formula	case	functional	remark	slope of the formation energy with tensile biaxial strain in the (001) plane (charge -2, Fermi level at the valence band top) [meV/%]	slope of the formation energy with tensile strain under uniaxial stress along [100] (charge -2, Fermi level at the valence band top) [meV/%]
baddeleyite-type HfO₂	Ta_{Hf}-Ca_{Hf} pair, lowest-energy structure taken separately for each charge	DD-r2SCAN	the supercell may bias an open shell's anisotropy; not checked against measurements	-177	-134